Computed values

MACE-MPA-0 (machine-learned potential) gives orthorhombic V$_{2}$FeCoPtNi$_{3}$ in Imm2, no. 44 an energy of mixing from V2Fe2PtNi3 and V2Co2PtNi3 in the I4mm structure of -10.06 meV/atom.